Computed values

At the SOGGA11 level, a neutral Pt-on-Te antisite defect in PtSTe (C2/m) (36-atom cell) shows a mean density of states in a window of roughly ±0.4 eV centred on E<sub>F</sub> of 0.301 states/eV per atom.
At the r2SCAN level, Ta substituting for Nb (6-fold site) in Nb3Si2 (P4/mbm) (1 in 18) shows a mean density of states in a window of roughly ±0.4 eV centred on E<sub>F</sub> of 0.541 states/eV per atom.
At the HSE06 level, Ru on the Pd site in L12 Cu<sub>3</sub>Pd (1 in 8) shows a mean density of states in a window of roughly ±0.4 eV centred on E<sub>F</sub> of 0.299 states/eV per atom.
According to PBEsol, a neutral Y vacancy in Mg<sub>4</sub>Sr<sub>3</sub>Y (P4/mmm) (32-atom cell) has a mean density of states in a window of roughly ±0.4 eV centred on E<sub>F</sub> of 0.925 states/eV per atom.
At the PBEsol level, Zr on the Ti site in Ni<sub>3</sub>Si<sub>4</sub>Ti<sub>2</sub> (P-3m1) (1 in 8) shows a mean density of states in a window of roughly ±0.4 eV centred on E<sub>F</sub> of 0.435 states/eV per atom.
At the PBEsol level, AlGe<sub>2</sub>MgY (P3m1) shows a mean density of states in a window of roughly ±0.4 eV centred on E<sub>F</sub> of 0.177 states/eV per atom.
According to AM05, a neutral Pd vacancy (11-fold site) in PPd<sub>6</sub>Sb<sub>2</sub> (P31m) (27-atom cell) has a mean density of states in a window of roughly ±0.4 eV centred on E<sub>F</sub> of 0.497 states/eV per atom.
According to TASK, a neutral Pt vacancy (site 4 of 5) in MoPt<sub>14</sub>V (P4/mmm) (32-atom cell) has a mean density of states in a window of roughly ±0.4 eV centred on E<sub>F</sub> of 0.918 states/eV per atom, a spin polarization ratio near the Fermi energy of 19.49 %, a net spin magnetization integrated over the cell of 2.253 μ_B and a largest single-site spin moment (m<sub>max</sub>) of 1.823 μ_B.
According to TM, a neutral Sr vacancy in Ag<sub>2</sub>BaSrZn<sub>2</sub> (P-3m1) (24-atom cell) has a mean density of states in a window of roughly ±0.4 eV centred on E<sub>F</sub> of 0.661 states/eV per atom.
At the r2SCAN level, a neutral Ru vacancy in TaRuCo2 (I4/mmm) (32-atom cell) shows a mean density of states in a window of roughly ±0.4 eV centred on E<sub>F</sub> of 1.054 states/eV per atom.
According to LDA, Mo<sub>5</sub>TaW<sub>2</sub> (I4/mmm) has a mean density of states in a window of roughly ±0.4 eV centred on E<sub>F</sub> of 0.498 states/eV per atom.
According to optB88-vdW, Au on the Sn site in A15 SnTa<sub>3</sub> (1 in 8) has a mean density of states in a window of roughly ±0.4 eV centred on E<sub>F</sub> of 1.011 states/eV per atom.